First-principles data

crystal  symmetry  method  shear modulus [GPa]  Young's modulus [GPa]
BaHf2N3  P-3m1, trigonal  DFT-r2SCAN  120  292
Ba2CeRuO6  Fm-3m, cubic  DFT-r2SCAN  65  169
MgWO4  Cmmm, orthorhombic  r²SCAN+U  87  220
Ta3S2  Aem2, orthorhombic  DFT-r2SCAN  76  191
NiPt2P6  Pbca, orthorhombic  DFT-r2SCAN  124  302
PbThO4  P2_1/c, monoclinic  r²SCAN+rVV10  60  159
Heusler Co2TiSi  -  DFT-r2SCAN  117  298
Mg7Sn9F48  R-3, rhombohedral  DFT-r2SCAN  26  55
Bi24Cu7FeO48  C2, monoclinic  r²SCAN+U  24  61
ordered Ga0.5Al0.5As  Pna2_1, orthorhombic  r²SCAN+rVV10  45  113
Ti2BeZn  Fm-3m  DFT-r2SCAN  64  164
Mn4(OH)9F7·H2O  P1, triclinic  r²SCAN+rVV10  31  77
CuAuTlP2  Cmcm, orthorhombic  DFT-r2SCAN  25  67
NaSbTeO6  P-31c, trigonal  DFT-r2SCAN  36  91
Nb14BeAl6C7  P6_3/m, hexagonal  DFT-PBEsol  120  296
α-quartz-type BeF2  -  r²SCAN+rVV10  26  61
Mg2Ir  I4/mmm  DFT-r2SCAN  55  136
BaSrCaH4Cl2  I4mm, tetragonal  DFT-r2SCAN  25  62
Zr12Sn2TcSiO32  C2, monoclinic  DFT-r2SCAN  51  141
Rb3Ta3W13S32  P-6, hexagonal  DFT-r2SCAN  21  53
ZnInSbTe  Pmn21  r²SCAN+rVV10  22  58
ordered OsAsTe0.5Se0.5  P2_1, monoclinic  r²SCAN+rVV10  104  255
CsSc16Hf6Te36  R3  r²SCAN+rVV10  25  62
Y4GaZrS4  I4/m, tetragonal  DFT-PBEsol  53  135